First-principles data

With r2SCAN+rVV10, we obtain for a neutral Cd antisite on the S site ($\mathrm{Cd_{S}}$) in stannite-type Cu$_{2}$CdSnS$_{4}$ (32-atom host supercell) a theoretical electronic gap between occupied and empty levels of 0.000 eV.